Calculations on LiMgIr₄Sn₄ (space group Pmm2) (m/n superlattice, m = 1, n = 1) with DFT (r2SCAN) yield a mean distance from Li to its 12 nearest neighbours of 2.921 Å.